Simulation summary

- Fe4Co3Mn [#139]: BEEF-vdW average DOS within approximately ±0.2 eV of the Fermi level 0.798 states/eV per atom, near-E_F spin polarization 28.20 %, maximum site-projected spin moment 2.603 μ_B
- Sc2Au2Cd3 [#166], -1.2% (0001) biaxial strain: r²SCAN average DOS within approximately ±0.2 eV of the Fermi level 0.419 states/eV per atom, strain energy per atom 3.828 meV atom⁻¹, average in-plane stress (tensile positive) -2.330 GPa
- AgCuAl4 [C2/m]: PBEsol average DOS within approximately ±0.2 eV of the Fermi level 0.345 states/eV per atom
- PtNb2S4Se2 [#12], -1.2% (010) biaxial strain: GFN1-xTB (tight binding) average DOS within approximately ±0.2 eV of the Fermi level 0.287 states/eV per atom
- NbAg [#129]: r²SCAN average DOS within approximately ±0.2 eV of the Fermi level 0.743 states/eV per atom, ⟨v_F⟩ 4.204 10⁵ m/s, modulus of rigidity (Hill average) 48.47 GPa, modulus of elasticity (Hill average) 130.2 GPa, single-crystal elastic constant C11 178.9 GPa, single-crystal elastic constant C12 151.0 GPa
- CrIrTe [#63], 4 GPa: LDA average DOS within approximately ±0.2 eV of the Fermi level 0.406 states/eV per atom
- SrCoCuZn [R3m]: HSE06 average DOS within approximately ±0.2 eV of the Fermi level 0.460 states/eV per atom, near-E_F spin polarization -20.92 %, maximum site-projected spin moment 1.980 μ_B
- ScGeSe3 [Cmc21]: r2SCAN+rVV10 average DOS within approximately ±0.2 eV of the Fermi level 0.235 states/eV per atom
- ZrFeGa5 [P4/mmm]: WC average DOS within approximately ±0.2 eV of the Fermi level 0.362 states/eV per atom
- HfAg5 [#123]: WC average DOS within approximately ±0.2 eV of the Fermi level 0.534 states/eV per atom
- CoNi2Si3 [P4/mmm]: OFR2 average DOS within approximately ±0.2 eV of the Fermi level 0.421 states/eV per atom
- MnIr2Ge [#225]: AM05 average DOS within approximately ±0.2 eV of the Fermi level 0.508 states/eV per atom, ⟨v_F⟩ 3.574 10⁵ m/s, near-E_F spin polarization 34.05 %, maximum site-projected spin moment 3.593 μ_B
- Pt5Zn3 [#65]: PBEsol+SOC average DOS within approximately ±0.2 eV of the Fermi level 0.552 states/eV per atom
- NaAlAs [C2/m], on the lattice of NaInAs: LDA average DOS within approximately ±0.2 eV of the Fermi level 0.071 states/eV per atom
- Fe2WCSn [#123]: r2SCAN+rVV10 average DOS within approximately ±0.2 eV of the Fermi level 0.543 states/eV per atom, near-E_F spin polarization -68.63 %, maximum site-projected spin moment 2.214 μ_B, M_orb for the most magnetic atomic species 0.081 μ_B
- Hf3ZrN2Te2 [#156]: r²SCAN average DOS within approximately ±0.2 eV of the Fermi level 0.387 states/eV per atom, modulus of rigidity (Hill average) 79.95 GPa, modulus of elasticity (Hill average) 203.4 GPa, single-crystal elastic constant C11 238.0 GPa, single-crystal elastic constant C12 91.25 GPa, single-crystal elastic constant C13 101.6 GPa